Calculated properties

1. Mg2HgCdSe4 (I-42m): r2SCAN and r2SCAN+rVV10 (remark: signs depend on the cell's orientation) 41 component of the linear electro-optic tensor r 5.53 pm/V, 63 component of the linear electro-optic tensor r 4.38 pm/V